First-principles data

Calculations on GaB5N3As3 (space group Cm) with PET-OMAD-S (machine-learned potential) yield a bulk modulus of 163 GPa.

With DFT (PBEsol), we obtain for cobalt monoaluminide (CoAl) (space group P2_13) a net magnetic moment of 0.00 μB/atom.

Calculations on Cu3NbSe2S2 (space group Cmm2) with GW (G₀W₀@PBE) yield a calculated band gap of 2.35 eV.

With CHGNet 0.3.0+D3(BJ) (machine-learned potential), we obtain for Hg2GeSe4 (space group I-4) (+1.5% biaxial strain in the (100) plane) an energy relative to the unstrained cell of 0.815 meV/atom and a mean in-plane stress, positive in tension of 0.289 GPa.

Calculations on Pb4SSeTe2 (space group Fmmm) with DFT (PBE) yield a volume of 31.9 Å³/atom.

With r²SCAN+rVV10, we obtain for InS (space group C2/m) (-0.5% biaxial strain in the (001) plane) a mean electron effective mass of 0.32 m_e. Measurements on unstrained InS (orthorhombic, Pnnm) find an electron mass of 0.4 m_e.

Calculations on lanthanum silver oxysulfide (LaAgOS) (space group P3m1) (biaxial ε_∥ = +0.8%, (0001) plane) with HSE06@PBE yield a calculated smallest direct gap of 1.367 eV.

With DFT (PBEsol), we obtain for ZrTiSi2 (space group Pmc2_1) (biaxial ε_∥ = -2.4%, (001) plane) a volume of 15.6 Å³/atom.

Calculations on W2Mo (space group Fmmm) (uniaxial [100] strain of -1.5%) with DFT (PBE) yield a lattice constant a of 3.129 Å, a lattice constant b of 4.525 Å, a lattice constant c of 13.51 Å, a density of 16.10 g/cm³, a mean distance to the nearest neighbour of 2.738 Å and a shortest distance from W to its first shell of neighbours of 2.738 Å.

Calculations on CuAsBr4 (space group C2/m) with r²SCAN+D3(BJ) yield a calculated band gap of 0.33 eV.

With rev-vdW-DF2, we obtain for SnPbO2 (space group P4/nmm) a formation energy of -1.34 eV/atom.

Calculations on Mg6As3Bi (space group R-3m) (biaxial ε_∥ = -1.5%, (0001) plane) with DFT (PBEsol) yield a volume of 24.6 Å³/atom.